First-principles data

[r2SCAN+U] cubic WP2O7 (Pa-3): energy above hull = 38 meV/atom, density = 4.17 g/cm³
[HSE06 + SOC] monoclinic Sr2SnBiP (P21/m): undoped Seebeck coefficient (300 K) = -397 μV/K, undoped Seebeck coefficient (600 K) = -273 μV/K, undoped Seebeck coefficient (900 K) = -216 μV/K
[r2SCAN+U] Ni(O2)F (C2221), at 300 K: cubic forces at classical thermal displacements percent of harmonic = 17, four phonon percent of heat carrying phonons scattering = 25, tunnelling percent of conductivity = 20
[r2SCAN + SOC] trigonal BiScTeO6 (P-31c), negative charge carriers (e⁻): Seebeck coefficient at 300 K (doping 1e+18 per cm³) = -418 μV/K, Seebeck coefficient at 300 K (doping 1e+19 per cm³) = -228 μV/K, Seebeck coefficient at 300 K (doping 1e+20 per cm³) = -95 μV/K, Seebeck coefficient at 300 K (doping 1e+21 per cm³) = -66 μV/K